{"compound": "amorphous In-Ga-Zn oxide (In:Ga:Zn = 2:1:3)", "system": "O atom (neighbours Zn at 1.96 Å (which has 4 O), In at 2.07 Å (5 O), In at 2.16 Å (5 O), In at 2.37 Å (6 O)), defect-free, quenched sample 6, 1 eV broadening, energy scale calibrated to ZnO's measured peak", "method": "r2SCAN with a full core hole", "remark": "such values missed their lab check; a learned potential made the glass", "oxygen K-edge XAS onset (0.25 Mb cross-section threshold) [eV]": 531.36, "O K-edge XAS centroid (528–548 eV) [eV]": 538.42, "1st peak energy in O K-XANES (of 4 peaks) [eV]": 532.9, "absorption peak position E_peak at the O K edge (peak 2 of 4) [eV]": 535.2, "energy of the 3rd of 4 peaks in the O K-edge XAS spectrum [eV]": 538.2, "X-ray absorption peak energy Ep (O K edge, 4th of 4 peaks) [eV]": 544.5}